crystal	symmetry	system	method	surface energy of the most stable (107) termination [J/m2]	electron work function ϕ of the (107) facet in its energetically favoured termination [eV]
La4SeS2	R-3m, No. 166	face: (1 0 7)	r2SCAN	0.63	2.45